formula  case  method  binding energy of occupied level 1 counted down from the HOMO, degenerate levels counted once [eV]  binding energy of occupied level 2 counted down from the HOMO, degenerate levels counted once [eV]  binding energy of occupied level 3 counted down from the HOMO, degenerate levels counted once [eV]  binding energy of occupied level 4 counted down from the HOMO, degenerate levels counted once [eV]  binding energy of occupied level 5 counted down from the HOMO, degenerate levels counted once [eV]  binding energy of occupied level 6 counted down from the HOMO, degenerate levels counted once [eV]
gaseous BCl2(NCO)  name: dichloro(isocyanato)borane  G0W0@ωB97X-D3(BJ)//ωB97X-D3(BJ)  11.8  12.1  12.4  12.4  13.0  14.1